Formula & System & Functional & Remark & Transition-state energy relative to the separated reactants [eV] & Reaction barrier from the adsorbed state [eV] & Reaction energy from the separated reactants to the adsorbed products [eV] & Reaction energy from the separated reactants to the separated products [eV] \\
\hline
amorphous SiO2 with 4.1 OH per nm² & reaction O-H* + Ru(EtCp)2 → O-Ru(EtCp)* + EtCpH (Ru(EtCp)2 = bis(ethylcyclopentadienyl)ruthenium) at a full inhibitor layer of tris(dimethylamino)(methyl)silane (bound by SiMe(NMe2)3 + H* → SiC5H15N2* + C2H7N; 1.4 per nm²), less one molecule per cell,, 1.45 nm² cell & ωB97M-V//r²SCAN+rVV10 & not checked against measurements; one patch of a glass that a learned potential made; the slab has a lower form & 1.10 & 2.35 & -0.15 & 1.62 \\